Simulation summary

| Crystal | Case | Method | Remark | Energy relative to the polar Pca21 phase [meV per formula unit] |
|---|---|---|---|---|
| antipolar o-ZrO₂ (Pbca) doped with 6.25 cat.% Al and with Cl on 3.12% of the anion sites | fully relaxed Zr₃₀Al₂O₆₂Cl₂ supercell, one special quasi-random structure | r2SCAN+rVV10 | not checked against measurements | 6.7 |